Calculations on a bilayer of MoSiGeN4 (N-Si-N-Mo-N-Ge-N from the bottom) on MoSi2N4 midway between AbBcBbA BcCaCcB and AbBcBbA CaAbAaC stacking (stacking sequence read from the bottom up, capital letters denote anions, lattice-matched by strain) with r²SCAN+rVV10 (remark: not checked against measurements) yield an energy relative to AbBcBbA BcCaCcB stacking of 13.33 meV per unit cell, a vdW gap d<sub>vdW</sub> (atomic plane to atomic plane) of 3.074 angstrom and a ΔV (top vacuum − bottom vacuum) of -581.5 mV.